a free-standing (001) film of 6 cation layers cut from polar orthorhombic (Pca21) ZrO2, polar axis c, 1×2 cell, with 2 × (OH⁻ added on the positive face and H⁺ added on the negative face), doped with 2 In for Zr and 1 O vacancy per 53 Å² cell, dopants in the outermost cation layer at the polarization's positive face / r2SCAN+rVV10 (remark: this method missed its lab check; includes a lasting rearrangement of the host; includes a rearrangement of a face with the dopants in the middle) / segregation energy per In atom from the film center, negative if favored: -0.163 eV per In
freestanding rutile-type TiO<sub>2</sub> (P42/mnm) nanosheet with (110) faces and a thickness of 6 cation layers, 2×1 cell with bare faces: 2 In substituted for Ti, 1 V_O, 38 Å² cell, dopant layer = 2nd cation layer from the surface / PBEsol on r2SCAN+rVV10 geometries (remark: the same calculation in r2SCAN+rVV10 missed its lab check) / segregation energy per In atom from the film center, negative if favored: -0.129 eV per In